{"compound": "pristine W(110) after an uptake of 1.2 O atoms nm⁻²", "system": "recoil ejection of WO from the surface, WO with its shared ligands kicked outward normal to the surface, its W bonded to 10 surface W atoms and its O atoms making 2 bonds to surface W, W 1.16 Å under the uppermost atom, 0.85 nm², 0 K, one run at 11.56 eV recoil, fragment being the kicked atoms carrying any ligands that held on, minus any that split away", "method": "r²SCAN molecular dynamics", "vertical rise of the escaping fragment at 192.46 fs [Å]": 3.51, "vertical rise of the escaping fragment at 267.45 fs [Å]": 4.01, "vertical rise of the escaping fragment at 366.45 fs [Å]": 4.50}
{"compound": "Mo3Si (trimolybdenum silicide)", "space_group": "Pm-3n", "system": "N at a vacancy trap on the Mo sublattice, 1 Si and 3 Mo around the N atom, energy to form the vacancy counted, N2 gas as the N source, removed Mo placed in a pure Mo reservoir", "method": "DFT (r2SCAN)", "remark": "not checked against measurements", "E_sol (no ZPE) [eV]": 2.84, "solution energy E_sol including zero-point energy [eV]": 2.84}
{"compound": "AlN(0001) with OH (θ = 3/4) and H2O (θ = 1/4) coadsorbed on separate top-layer Al atoms", "system": "C atom (in C8H26HfN4; bonded to 3 H and N; one of 8 alike) of reacted Hf(NMe2)4 (turned into C8H26HfN4 (with H2 from the slab, on O)), at a coverage of 1.00/nm²", "method": "HSE06 ΔSCF on r²SCAN+rVV10 geometries", "remark": "not checked against measurements; the slab has an unscreened polarization field; the surface is metastable, as it has a lower form; other products may be lower", "C 1s CLS referenced to C bonded to 3 H and N in free Hf(NMe2)4, average of 8 like atoms [eV]": 0.70}
{"compound": "InAl3As4", "space_group": "P-43m", "system": "Pt on Al's site, an ordered alloy, with the pure elements as reservoirs", "method": "hybrid DFT (HSE06)", "remark": "a hybrid suits this metal reservoir poorly; not checked against measurements", "formation energy with the Fermi level at midgap [eV]": 2.18, "energetically most favorable charge state, Fermi level halfway between VBM and CBM [e]": -1, "defect formation energy of the +1 charge state for EF at the valence band edge [eV]": 1.82, "defect formation energy of the 0 charge state for EF at the valence band edge [eV]": 2.29, "defect formation energy of the -1 charge state for EF at the valence band edge [eV]": 3.25, "defect formation energy of the -2 charge state for EF at the valence band edge [eV]": 4.98}
{"compound": "gaseous RuCp(CO)2", "system": "name: dicarbonyl(cyclopentadienyl)ruthenium", "method": "binary-encounter-Bethe (BEB) theory on G0W0 levels//ωB97X-D3(BJ)", "remark": "not checked against measurements", "σ_ion (total, electron impact, 50 eV) [Å²]": 22.5, "σ_ion (total, electron impact, 70 eV) [Å²]": 24.0, "σ_ion (total, electron impact, 100 eV) [Å²]": 23.7, "σ_ion (total, electron impact, 200 eV) [Å²]": 19.3, "σ_ion (total, electron impact, 500 eV) [Å²]": 11.6, "σ_ion (total, electron impact, 1000 eV) [Å²]": 7.07}
{"compound": "Ta2AlC", "space_group": "P6_3/mmc", "system": "N at a vacancy trap on the Ta sublattice, N adjacent to 3 Al and 1 Ta, including the cost of creating the vacancy, NH3 as N source with H2 as by-product, elemental reservoir for the removed Ta", "method": "RPBE on rescaled r²SCAN geometries", "remark": "not checked against measurements; a site further from the vacancy may bind it more", "E_sol (no ZPE) [eV]": 3.54, "solution energy including r2SCAN zero-point energy [eV]": 3.15}
{"compound": "SiO2(101) (α-cristobalite, 4.9 single silanols/nm²)", "system": "band of the skeletal bend at CH bonded to two C and Ru (mixed with the antisymmetric Ru-C stretch of CH bonded to two C and Ru; the lower in wavenumber of 2 such; 2 modes per cell) at the reacting site before the step O-Ru(C5H5)* + H2O + H2O → O-Ru(OH)* + CpH + H2O (earlier: RuCp2 binds at O-H and loses Cp as CpH), 1.6 nm² supercell", "method": "r²SCAN+rVV10", "remark": "not checked against measurements", "out-of-plane IR intensity per cell [km/mol]": 1.7}
{"compound": "S vacancy with added NH near the interface of amorphous HfO2 on single-layer MoS2", "system": "1.5 Å from interface 1 in monolayer MoS2", "method": "TASK", "remark": "one site in one model; the passivant doesn't stay bonded at the defect; includes a wider rearrangement of the stack; the same calculation in HSE06 missed its lab check", "(+2/+1) charge transition level above the VBM of monolayer MoS2 [eV]": 0.22, "(+1/0) charge transition level above the VBM of monolayer MoS2 [eV]": 0.56}
{"compound": "amorphous oxide with a metal composition of In:Ga:Zn = 1:3:6", "system": "Zn atom (bonded to 4 O; 3.72 Å from the defect) at an O vacancy (charge 0; the missing O was bonded to 1 Ga and 3 Zn; nearest metals Ga at 1.6 Å, Zn at 1.7 Å, Zn at 1.8 Å, Zn at 2.7 Å and Zn at 3.0 Å)", "method": "HSE06 on r²SCAN geometries", "remark": "such values missed their lab check; a learned potential made the glass; the sign means little, as η is near 1", "zinc-67 quadrupolar coupling C_Q [MHz]": -19.7}
{"compound": "TS1 of the acid hydrolysis, with H3O⁺ in aqueous solution, of the Si-O bond linking Si(GeH3)3 and OH in a SiGe cluster model", "system": "3 further explicit waters, etchant at 1 mol/L, associative path; at this point: Si-O forms and H transfer", "method": "ωB97M-V/SMD//B3LYP-D4", "Wiberg bond order between the central Si and the leaving O": 0.51, "IAO charge on the central Si atom [e]": 0.52, "IAO atomic charge on the departing O atom [e]": -0.72, "Wiberg bond order of the Si–O bond being formed": 0.15}
{"compound": "monoclinic ZrO2", "space_group": "P21/c", "system": "Ga on Zr's site next to Sc on Zr's site, charge -1, spin 1/2, about C1 symmetry, nucleus: Sc with 7 O at 2.06 to 2.29 Å, part of the defect, 2.29 Å from the atom with the most spin", "method": "r²SCAN on HSE06 geometries", "remark": "not checked against measurements; this charge is never the stable one; the sign means little, as η is near 1", "e²qQ/h of ⁴⁵Sc [MHz]": -12.5}
{"compound": "cubic diamond (carbon)", "system": "H–Al complex (H(i)–Al(C)), net spin moment: 1 μB for charge -1, 0 μB for charge -2", "method": "DFT (r2SCAN)", "remark": "the pair isn't bound at some charges; such values missed their lab check", "relaxation energy in charge state -1, from the equilibrium geometry of charge state -2 [eV]": 0.18, "Huang-Rhys parameter for charge state -1, from the relaxed geometry of charge state -2": 2.2, "effective phonon energy ħΩ in charge state -1, along the -1/-2 configuration coordinate [meV]": 81, "relaxation energy in charge state -2, from the equilibrium geometry of charge state -1 [eV]": 0.20, "Huang-Rhys parameter for charge state -2, from the relaxed geometry of charge state -1": 2.4, "effective phonon energy ħΩ in charge state -2, along the -1/-2 configuration coordinate [meV]": 84}